{"compound": "a-SiO₂ with 4.1 surface OH sites per nm²", "system": "band of the antisymmetric C-H stretch of CH3 bonded to C (4 modes per cell) at the reacting site after the step O-H* + SiMe3(NEt2) → O-SiMe2(NEt2)* + CH4, cell covering 1.5 square nanometres", "method": "rev-vdW-DF2", "remark": "one small patch, and a learned potential made the glass; the product may have lower forms", "average length of the stretching bonds [Å]": 1.101}